DFT results

rock-salt SrTe, Schottky disorder (per vacancy pair) by RPA+ on HSE06's orbitals (remark: not checked against measurements) => formation energy at infinite separation (fully ionized defects) 5.12 eV
YScSe3 (space group C2/m), substitutional N impurity at the Se site, Wyckoff 8j, (x, y, z) = (0.24, 0.16, 0.25), defect E_f minimized over growth conditions by r2SCAN+rVV10 with HSE06 band edges => formation energy ΔE_f with the Fermi level at the center of the bandgap 1.60 eV
β-Si3N4 (space group P63/m), substitutional C impurity at the Si site neighboring a substitutional O impurity at the N site by HSE06 (remark: the host may rearrange around O_N(-1)) => association energy (C(Si) (q = 0) + O(N) (q = -1) → (C(Si)-O(N)) (q = -1), positive if bound) 2.57 eV, association energy (C(Si) (q = -1) + O(N) (q = -1) → (C(Si)-O(N)) (q = -2), positive if bound) 2.24 eV
La3TiSb5 (space group P63/mcm), (0001) surface, ending in TiSb2 over La3Sb3 by r2SCAN+rVV10 => work function φ 4.00 eV
chalcopyrite MgSiAs2 by r2SCAN => energy above hull (E_hull) 0.0 meV per atom, E_coh 3.45 eV/atom, theoretical density 3.59 g cm⁻³
hafnon (HfSiO4), substitutional F impurity at the O site by HSE06 (remark: the host may rearrange around F_O(-1)) => (+1/−1) defect level above the top of the valence band 5.47 eV, (+1/−1) defect level below the bottom of the conduction band 1.77 eV
Ti2.25Ta0.75AlC2 (space group P63/mmc), random alloy by r2SCAN => E_f -0.85 eV/atom
PtAs2 (space group Pa-3), Si on As's site by HSE06 => (0/−1) defect level above the top of the valence band 0.00 eV, (0/−1) defect level below the bottom of the conduction band 0.61 eV